Q³ α-cristobalite SiO2(101) surface (4.9 SiOH nm⁻²), band of the Si-O stretch of OH bonded to Si (mixed with the bend of OH bonded to Si; motion of the slab's own bonds; 6 modes per cell) at the reacting site before the step Ru(chd)(CO)3 → Ru(chd)(CO)2* + CO (chd = 1,3-cyclohexadiene), lateral cell size 1.6 nm² / rev-vdW-DF2 (remark: such values missed their lab check in r2SCAN+rVV10) / harmonic vibrational frequency (intensity-weighted average) 893 1/cm
zinc-blende GaP (space group F-43m), N on P's site next to Zn on Ga's site, charge -1, atom: Zn with 1 N at 2.13 Å and 3 P at 2.41 Å, part of the defect / r2SCAN ΔSCF (remark: such values missed their lab check, which had only other elements; one k-point can split like atoms by about 0.3 eV) / Zn 2p core-level shift with respect to Zn_Ga in the -1 charge state 0.13 eV / Zn 2p initial-state CLS vs. Zn_Ga (q = -1) -0.20 eV / core-hole screening contribution to the Zn 2p binding-energy shift with respect to substitutional Zn_Ga with charge -1 0.33 eV
m-ZrO2, Hf_Zr–Ta_Zr, charge 0, spin 1/2, about C1 symmetry, nucleus: O with 1 Ta at 2.01 Å and 2 Zr at 2.10 to 2.16 Å, 2.01 Å from the atom with the most spin / HSE / local p-channel spin population (PAW-sphere projection) -0.003 electrons
corundum (Al2O3), Hf_Al–O_i, charge +2, spin 1/2, about C1 symmetry, nucleus: O with 4 Al at 1.87 to 2.03 Å, 3.55 Å from the atom with the most spin / HSE / local p-channel spin population (PAW-sphere projection) 0.014 electrons
nitrogen substituting for oxygen near the interface of amorphous SiO2 on amorphous InGaZnO4, 5.5 Å from interface 1 in a-SiO2, coordinated by 2 Si / HISS (remark: one site in one model; a metastable level in HSE06; not converged with the cell's size; the same calculation in HSE06 missed its lab check) / (+2/+1) charge transition level above the VBM of amorphous InGaZnO4 2.25 eV
a free-standing (001) film of 6 cation layers cut from monoclinic (P21/c) HfO2, 2×1 cell, bare, doped with 2 Nd for Hf and 1 O vacancy per 53 Å² cell, dopants in the middle layers / r2SCAN+rVV10 (remark: not checked against measurements; the doped film is only metastable) / mean doping-induced bond-vector change in cation layer 1 from the surface, averaged over both faces 0.08 angstrom / mean doping-induced bond-vector change in cation layer 2 from the surface, averaged over both faces 0.14 angstrom / mean doping-induced bond-vector change in cation layer 3 from the surface, averaged over both faces 0.40 angstrom
diffusion of Ta along the (10-13)[1-210] symmetric tilt GB in hcp Ru / RPBE (remark: the same calculation in r2SCAN missed its lab check) / energy change on segregation from the lowest-energy site in bulk Ru (negative if energetically favourable) -0.54 eV
monoclinic HfO2 (space group P21/c), In on Hf's site next to interstitial Li, charge -1, spin 1/2, about C1 symmetry, nucleus: Hf with 7 O at 2.04 to 2.24 Å, 3.6 Å from the atom with the most spin / r2SCAN on HSE06 geometries (remark: hardly checked against measurements for such a metal; this charge is never the stable one; the orbital term is left out, and may be large; the isotropic part lacks core polarization) / isotropic hyperfine coupling constant of ¹⁷⁷Hf 7.67 MHz / axial part (A∥ − A_iso)/2 of the ¹⁷⁷Hf hyperfine tensor -0.32 MHz
Ti2N (space group P4_2/mnm), one Br atom captured by the N monovacancy, Br coordinated by 6 Ti, vacancy formation energy included, Br from HBr releasing H2, removed N referenced to elemental N / r2SCAN+rVV10 on rescaled r2SCAN geometries (remark: not checked against measurements) / heat of solution without zero-point correction 7.06 eV / energy of dissolution (r2SCAN ZPVE included) 7.08 eV
diffusion of the pair of substitutional Al and a vacancy on Si sites along the (131) twin boundary in C54 TiSi2, with a the shortest axis and c the longest / r²SCAN (remark: not checked against measurements) / migration activation energy Ea,m parallel to [10-1] 1.41 eV / in-plane migration barrier perpendicular to [10-1] 1.84 eV / lowest-direction migration energy relative to bulk 0.64 eV / migration barrier in the easiest direction minus the bulk's, plus the segregation energy -0.84 eV
4H-SiC (space group P63mc), interstitial Au, 4H polytype, charge +2, spin 1/2, about Cs symmetry, nucleus: Si with 4 C at 1.84 to 1.90 Å, 1 Au at 2.31 Å and 5 Si at 2.40 to 2.49 Å, part of the defect, 3.72 Å from the atom with the most spin / PBEsol on HSE06 geometries (remark: the isotropic part lacks core polarization) / A_iso(²⁹Si) -16.3 MHz / ²⁹Si dipolar hyperfine coupling T (A∥ = a_iso + 2T) -1.36 MHz
amorphous indium gallium zinc oxide with an atomic ratio of In:Ga:Zn = 2:3:1, Ga atom (bonded to 5 O; 3.60 Å from the defect) at an O vacancy (charge +2; the missing O was bonded to 2 In and 2 Ga; nearest metals Ga at 2.2 Å, In at 2.4 Å, In at 2.5 Å, Ga at 3.0 Å and Ga at 3.3 Å) / r²SCAN (remark: such values missed their lab check; a learned potential made the glass) / C_Q (e²qQ/h) of ⁷¹Ga 28.6 MHz / EFG asymmetry parameter η 0.23
layered hexagonal (held flat) ZnO with Mn on 33.3% of the cation sites, stress-free, one quasi-random Zn32Mn16O48 cell / LDA (remark: not checked against measurements; an electronic state is unsure; a structure has almost no gap, so the k-mesh may be too coarse; sensitive to the k-mesh or electronic state) / relative energy (wurtzite phase = 0) 90.8 meV per formula unit
amorphous In-Zn oxide (In:Zn = 5:1), In atom (neighbours O at 2.17, 2.17, 2.17, 2.18, 2.20 and 2.23 Å; nearest metal In at 3.06 Å; 3.67 Å from the defect) at an O vacancy (charge +2; the missing O was bonded to 3 In; nearest metals In at 2.3 Å, In at 2.5 Å, In at 3.0 Å, In at 3.6 Å and In at 3.7 Å) / LAK ΔSCF on r2SCAN geometries (remark: not checked against measurements; a learned potential made the glass; includes a lasting rearrangement of the glass; without the cell's charged background, about 0.2 eV higher per unit of positive charge) / ΔEB(In 3d) with respect to the pristine-film In average -0.13 eV
amorphous Ga2O3 (a-Ga2O3), Ga atom (bonded to 5 O at 1.86 to 2.08 Å), non-defective cell, melt-quench realization 7 / LAK on r2SCAN geometries (remark: such values missed their lab check; a learned potential made the glass) / C_Q (e²qQ/h) of ⁷¹Ga -20.3 MHz
reaction Cu(hfac)(vtms)* → Cu(CF3C(O)CC(CF3)O)(vtms)* + H* on Al-terminated θ-CuAl2(001) precovered with 5.5 C2H5 per nm², 1.83 nm² cell, hfac: hexafluoroacetylacetonate, vtms: vinyltrimethylsilane, SiC5H12 / optB88-vdW//rev-vdW-DF2 (remark: the same calculation in rev-vdW-DF2 missed its lab check on clean surfaces' barriers; the surface itself rearranges; it may split as it lands; the layer rearranges into a higher form than its reference, and a lower one may exist) / activation barrier relative to the adsorbed reactant 3.27 eV